At the RPBE//rev-vdW-DF2 level, BF* → B* + F* on Rh(100) (remark: not checked against measurements) shows a reaction energy with each species adsorbed separately of 1.07 eV.